| Compound | Space group | System | Method | Remark | Energy of substitution [eV] |
|---|---|---|---|---|---|
| NaSe | No. 194 | point defect Sb_Se, 1 of 16 replaced | r²SCAN | - | 1.76 |
| L12 TiPd3 | - | point defect Li_Ti, 1 of 8 replaced | MACE-MPA-0 (machine-learned potential) | - | 0.74 |
| SnSi6CGe6 | No. 8 | point defect Bi_Ge (site 6 of 6), 1 of 18 replaced | r²SCAN | - | 1.32 |
| Rh3In | No. 139 | point defect Ge_In, 1 of 8 replaced | GGA-PBEsol | - | -0.37 |
| InGaZnO4 | No. 160 | point defect Re_Zn, 1 of 4 replaced | LDA | doubtful: it includes the strain energy of another functional's geometry | 5.13 |
| ZnMn3O7 | No. 148 | point defect Cd_Zn, 1 of 4 replaced | HSE | not the ground state | 0.98 |
| alpha-Mg2C3 | - | point defect In_Mg, 1 of 16 replaced | r²SCAN+rVV10 | - | 3.15 |
| SrCa2Ga2 | No. 139 | point defect Ba_Sr, 1 of 5 replaced | r²SCAN+SOC | - | -0.02 |